Relaxed structures from a DFT study of a regular Si atom (as a self-trapping site) near the interface of HfO2/SiO2 on Si(110)

They can include metastable forms and reference structures, such as a clean host or a free molecule. Learned potentials proposed many of the starting structures, and made any amorphous part.

A periodic cell (H4Hf34O130Si122, charge -1, net moment 1 μB), relaxed in HSE06:
290
Lattice="10.8885 0 0 0 11.549 0 -0.6497 0.8591 35.8661" pbc="T T T"
Si 2.421 5.889 0.203
Si 8.039 6.036 0.315
Si 1.195 7.942 0.341
Si 6.739 8.016 0.288
Si 2.566 9.894 0.27
Si 6.786 3.999 0.373
Si 7.933 10.078 0.362
Si 6.529 0.421 0.544
Si 8.135 2.088 0.537
Si 2.614 2.174 0.496
Si 1.261 0.264 0.578
Si 1.133 3.978 0.571
Si 3.951 6.001 2.102
Si 5.328 7.944 2.202
Si 3.914 9.837 2.238
Si 5.376 4.104 2.288
Si 9.358 6.017 2.3
Si 10.74 7.953 2.3
Si 9.352 9.893 2.289
Si 5.205 0.245 2.415
Si 9.461 2.136 2.44
Si 3.957 2.218 2.401
Si 10.79 0.208 2.464
Si 10.715 4.094 2.472
Si 2.608 6.016 4.122
Si 6.678 4.103 4.24
Si 8.021 6.025 4.224
Si 1.21 7.922 4.219
Si 6.635 7.923 4.178
Si 2.585 9.825 4.204
Si 8.01 9.837 4.221
Si 1.268 0.218 4.317
Si 6.657 0.214 4.257
Si 7.998 2.147 4.27
Si 2.556 2.188 4.279
Si 1.225 4.121 4.329
Si 5.29 4.076 6.134
Si 3.923 5.996 6.102
Si 9.369 6.006 6.149
Si 5.285 7.904 6.101
Si 10.747 7.908 6.15
Si 3.943 9.828 6.134
Si 5.281 0.212 6.152
Si 10.726 0.207 6.159
Si 9.376 2.146 6.188
Si 3.942 2.153 6.167
Si 10.726 4.081 6.228
Si 9.37 9.829 6.151
Si 1.227 0.193 8.027
Si 7.982 5.981 8.037
Si 6.612 7.893 8.03
Si 6.63 0.202 8.067
Si 2.566 2.127 8.071
Si 7.995 2.124 8.102
Si 1.205 4.047 8.148
Si 6.637 4.051 8.059
Si 2.574 5.956 8.063
Si 1.227 7.897 8.063
Si 2.578 9.816 8.061
Si 7.973 9.806 8.055
Si 9.399 5.975 9.903
Si 5.233 7.865 9.939
Si 10.682 11.707 9.853
Si 3.878 2.122 10.02
Si 9.391 2.099 10.009
Si 5.291 4.008 9.99
Si 3.906 5.916 10.024
Si -0.155 7.894 9.96
Si 3.898 9.806 10.025
Si 9.339 9.795 9.967
Si 5.248 11.734 9.965
Si -0.181 4.048 10.066
Si 1.102 11.706 11.737
Si 2.346 2.142 11.843
Si 6.832 3.99 11.789
Si 8.062 5.965 11.785
Si 6.679 7.847 11.77
Si 6.645 11.739 11.839
Si 1.225 7.836 11.865
Si 2.493 9.813 11.949
Si 8.006 9.792 11.916
Si 8.083 2.024 11.961
Si 2.528 5.909 11.968
Si 1.009 4.045 12.119
Si 5.351 4.066 13.512
Si 5.129 0.399 13.589
Si 3.814 2.31 13.591
Si 5.355 7.974 13.663
Si 4.068 9.89 13.717
Si -0.161 11.679 13.678
Si 4.049 5.973 13.781
Si 9.256 5.961 13.786
Si -0.105 7.75 13.763
Si 9.461 9.656 13.81
Si 9.197 1.869 14.087
Si 10.419 3.957 14.123
O 1.197 11.824 14.664
H 5.85 0.639 14.841
H 8.274 6.17 14.888
O 6.311 8.312 14.963
O 3.279 2.747 15.129
O 5.618 3.93 15.186
O 0.795 7.778 15.179
O 3.49 5.444 15.28
O 8.718 9.314 15.257
O 8.227 1.446 15.392
O 3.815 9.682 15.351
O 0.216 4.198 15.645
Si 4.095 4.005 15.823
Si 7.247 9.206 15.913
O 6.827 10.764 16.128
Si 1.222 11.506 16.228
O 0.395 10.127 16.392
Si 7.601 0.564 16.613
Si 0.89 8.597 16.552
Si 3.41 9.879 16.873
O 2.663 11.318 16.924
O 0.489 1.122 17.012
Si -0.155 4.475 17.174
O 2.384 8.651 17.177
O 7.176 8.469 17.341
O 4.039 3.902 17.42
O 9.38 5.358 17.353
O 6.527 1.402 17.523
O 8.771 11.639 17.638
O -0.074 8.001 17.678
O 10.405 3.146 18.031
O 1.029 5.232 17.985
O 4.492 9.891 18.081
Si 0.468 1.911 18.39
O 7.04 5.869 18.65
Si 8.629 5.738 18.705
O 1.923 2.3 19.003
Si 6.512 1.793 19.099
O 8.967 7.314 19.161
Hf 6.847 7.928 19.162
Si 10.467 7.986 19.228
O 7.298 3.159 19.341
Hf 3.642 3.705 19.325
Hf 9.117 11.124 19.481
O -0.112 1.002 19.638
Si 1.229 5.524 19.584
Si 4.212 9.475 19.639
O 5.006 2.049 19.746
O 4.767 7.901 19.667
O 2.814 5.554 19.814
O 7.708 9.615 19.873
O 7.262 0.609 19.966
O 0.57 6.964 19.982
O 10.366 9.424 19.965
O 8.983 4.976 20.09
O 2.726 9.79 20.131
O 0.561 4.358 20.476
O 5.004 4.776 20.498
Hf 6.981 4.547 20.717
O 5.225 10.13 20.711
O 6.686 6.713 21.014
Hf 1.605 1.457 21.06
O 2.993 2.939 21.12
Hf 4.483 6.637 21.411
O 9.027 11.28 21.526
Hf 6.905 10.755 21.582
O 3.166 12.024 21.79
Hf 10.086 4.658 21.921
Hf 4.585 2.096 21.963
O 3.086 7.963 22.025
O 0.715 11.194 21.984
O 6.38 3.059 22.062
O 9.534 7.446 22.103
Hf 2.478 9.992 22.136
Hf 9.981 9.43 22.227
O 8.065 5.023 22.518
O 7.78 9.206 22.589
O 5.652 12.001 22.62
O 9.44 2.878 22.699
O 1.007 2.153 22.815
O 3.391 5.576 22.789
Hf 7.723 7.118 22.807
O 0.94 8.777 22.937
O 0.51 5.549 22.985
O 5.597 7.393 23.102
Hf 10.133 0.875 23.231
Hf 1.775 6.974 23.445
O 3.751 2.89 23.712
Hf 7.569 2.903 23.749
O 3.776 10.016 23.757
O 8.229 0.977 23.886
O 9.787 10.491 23.888
O 5.97 4.681 24.455
Hf 4.006 4.835 24.525
Hf 4.87 8.488 24.617
O 6.271 10.122 24.631
Hf 4.958 11.674 24.569
Hf 1.904 2.296 24.728
O 8.326 6.707 24.75
O 6.048 1.864 24.803
O 3.325 7.108 24.83
O 0.194 1.151 25.003
O 3.122 0.779 25.252
O 2.085 4.276 25.262
O 0.685 6.8 25.359
Hf 8.268 10.539 25.405
O 7.941 3.517 25.647
Hf 7.14 5.443 26.015
O 5.858 7.086 25.998
O 9.662 9.187 25.982
Hf 9.792 7.317 26.115
O 8.902 12.018 26.467
O 4.494 9.228 26.589
O 5.233 11.807 26.63
Hf 6.434 2.344 26.745
O 3.893 5.411 26.65
Hf 1.754 5.676 26.799
O 1.597 2.058 26.882
Hf -0.097 12.081 27.049
O 7.35 9.878 27.081
O 4.406 2.568 27.211
O 8.579 6.132 27.325
Hf 3.244 0.809 27.411
O 6.23 4.271 27.415
O 1.734 10.84 27.373
Hf 4.45 7.338 27.458
O 0.146 4.687 27.573
O 2.436 7.541 27.605
Hf 5.697 10.213 27.911
O -0.138 7.433 27.981
Hf 1.115 9.046 28.276
Hf 4.4 4.192 28.434
O 6.838 1.61 28.501
O -0.428 1.776 28.473
O 2.46 4.559 28.47
O -0.49 10.471 28.486
Hf 1.034 3.058 28.709
O 5.333 8.509 28.928
Hf 9.769 5.69 28.988
O 4.902 6.072 29.028
O 4.281 11.445 29.011
O 2.63 1.842 29.263
O 8.258 4.633 29.73
O 8.062 11.297 29.692
Si 9.536 10.665 29.857
Si 7.319 1.158 29.964
O 0.197 4.365 30.134
O 1.751 8.967 30.074
O 4.679 3.306 30.33
O 9.277 9.198 30.377
Hf 4.105 1.151 30.592
O 8.334 2.206 30.624
O 9.72 6.76 30.647
Hf 5.365 7.24 30.636
O 6.03 0.915 30.894
O -0.447 11.526 30.87
O 7.226 7.61 31.017
Si 8.176 3.753 31.073
Si 8.79 7.931 31.225
O 3.997 8.41 31.375
Si 2.404 8.502 31.5
O 0.44 2.343 31.633
Si 0.06 3.924 31.709
Si 5.198 4.06 31.729
O 4.852 5.61 31.7
O 6.795 3.912 31.878
O 1.804 7.06 31.917
Si -0.205 0.928 32.138
O 9.395 4.097 32.104
O 3.309 11.79 32.125
O 1.109 4.687 32.662
O 2.007 9.538 32.656
O 4.438 3.137 32.838
O 8.981 8.34 32.773
O 9.305 1.145 32.943
Si 2.297 11.046 33.148
O 0.884 11.814 33.102
Si 1.294 6.222 33.194
O -0.18 6.645 33.658
Si 9.593 7.703 34.107
Si 8.997 1.19 34.527
Si 4.382 3.101 34.474
O 2.276 6.445 34.478
O 2.759 10.957 34.703
O 8.185 2.533 34.941
O 8.442 6.917 34.912
O 8.211 11.374 34.919
O 5.066 1.733 35.017
O 2.842 3.115 34.952
O 5.153 4.449 34.957
H 5.195 8.848 34.956
O -0.596 8.857 34.995
O -0.463 1.291 35.229
H -0.454 4.667 35.292
